DFT results

r2SCAN+SOC gives a neutral Pt interstitial in Y2PtN2 (I4/mmm) (25-atom cell, from the pure elements) (remark: doubtful: it includes the strain energy of another functional's geometry) a defect formation enthalpy ΔHf of 4.68 eV. hybrid DFT (HSE06) predicts that the (010) BaPdO3 surface (#12) (film 11.3 angstroms in thickness) has a computed smallest valence-to-conduction band gap at the same k-point of 2.943 eV. DFT (PBEsol) gives the (100) CuBiO3 surface (#62) (film 13.2 angstroms in thickness) an average DOS within approximately ±0.2 eV of the Fermi level of 0.333 states/eV per atom. DFT (PBEsol) predicts that W substituting for Bi (9-fold site) in Ca5Bi3O (Fmmm) (1 in 12) has an average DOS within approximately ±0.4 eV of the Fermi level of 0.418 states/eV per atom.